Cd5ZnSTe5 (P3m1), neutral Cd vacancy (site 4 of 5), 36-atom cell, from the pure elements by r2SCAN+D4 (remark: doubtful: it includes the strain energy of another functional's geometry) -> E_form 3.33 eV
PbO2 (lead oxide) (C2/m), (001) face, 8.4 Å film by r2SCAN+rVV10 -> ionization energy 7.67 eV
Co2Pd2Ni intermetallic (R3m), (11-20) face, 5.2 Å film by HSE12s -> theoretical bandgap energy 0.00 eV
Ag2ZnAsSe4 (I-4) by BEEF-vdW (remark: doubtful: it includes the strain energy of another functional's geometry) -> enthalpy of formation -0.17 eV per atom
LaPtGeSi (P2_1/m), Ge-site Pb, 1 in 8 by r2SCAN+SOC -> substitution energy 0.90 eV
Ti12PtIn3 intermetallic (P4/mmm), neutral Ti monovacancy (site 2 of 5), 32-atom cell, from the pure elements by DFT (PBEsol) -> E_form 1.85 eV
HfZrMoS6 (hafnium zirconium molybdenum sulfide) (P312) by DFT (PBEsol) (remark: doubtful: it includes the strain energy of another functional's geometry) -> enthalpy of formation -1.21 eV per atom
NbFePd14 intermetallic (P4/mmm), Pd-site Au (site 4 of 5), 1 in 28 by r2SCAN meta-GGA -> DOS within ~0.4 eV of EF 0.893 states/eV per atom, spin polarization around the Fermi energy -12.44 %, net spin magnetization integrated over the cell 9.035 μ_B, maximum local spin moment 3.602 μ_B
CaAg2S2 (calcium silver sulfide) (P-3m1), (11-20) face, 10.3 Å film by DFT (PBEsol) -> EA 3.78 eV
CuSiO3 (Pmma), V substituting for Cu, 12.5% V by rVV10 (remark: not the ground state) -> net spin magnetization integrated over the cell 7.96 μ_B, maximum local spin moment 1.547 μ_B
MgZr2 intermetallic (C2/m) by MGGAC -> DOS within ~0.2 eV of EF 0.417 states/eV per atom, mean Fermi velocity ⟨vF⟩ 5.082 10⁵ m/s
Hf6NO (R-3), (10-10) surface, 8.0 Å film by HISS -> DOS within ~0.2 eV of EF 0.421 states/eV per atom
Li2TlMnBr6 (lithium thallium manganese bromide) (P-1), neutral Br monovacancy (site 3 of 3), 30-atom cell by B1WC -> theoretical width of the largest electronic gap close to EF 1.673 eV, net spin magnetization integrated over the cell 13 μ_B, maximum local spin moment 4.495 μ_B
Pb3O4 (lead oxide) (Pbam), Pb-site As (site 1 of 2), 1 in 12 by SOGGA -> theoretical energy gap between occupied and unoccupied states 0.000 eV
ordered Mg0.4Cd0.2Zn0.4Te (I-4m2), Mg-site Sb, 1 in 6 by r2SCAN meta-GGA (remark: doubtful: the cells may differ in a second way, such as a distortion that only some of them made, so their differences needn't come from the stated change) -> ⟨dNN⟩ (dopant site, 4-fold coordination) 3.080 Å
Nb14MoIn intermetallic (P4/mmm), neutral Nb monovacancy (site 5 of 5), 32-atom cell, from the pure elements by MACE-MPA-0 (machine-learned potential) -> E_form 2.74 eV
Mo2Si5C7 (R3m) by DFT-LDA (remark: doubtful: it includes the strain energy of another functional's geometry) -> enthalpy of formation 0.00 eV per atom
LaRh2P2 (lanthanum rhodium phosphide) (I4/mmm), (100) face, 8.3 Å film by BEEF-vdW -> WF 4.24 eV
AlBP2 (Pmn2_1), Al-site Ga, 1 in 8 by HSE06 hybrid DFT -> substitution energy 0.36 eV
ordered Sn0.5Si1.5GeC (P3m1), Si-site Al (next to 3 C and 1 Ge), 1 in 12 by r2SCAN meta-GGA -> DOS within ~0.4 eV of EF 0.072 states/eV per atom
SrCuGaSi2 (I-4m2), neutral Ga vacancy, 25-atom cell by r2SCAN meta-GGA -> DOS within ~0.4 eV of EF 0.248 states/eV per atom
Ta8W intermetallic (I4/mmm), (100) face, 9.8 Å film by r2SCAN meta-GGA -> DOS within ~0.2 eV of EF 0.866 states/eV per atom
Sr2MgS3 (strontium magnesium sulfide) (P-3m1), neutral Li interstitial, 24-atom cell, from the pure elements by PET-OMat-S (machine-learned potential) -> E_form 1.17 eV
BaCo2Ge2 (barium cobalt germanide) (I4/mmm), (100) face, 7.9 Å film by SevenNet-0 (machine-learned potential) -> surface energy σ 0.51 J m⁻²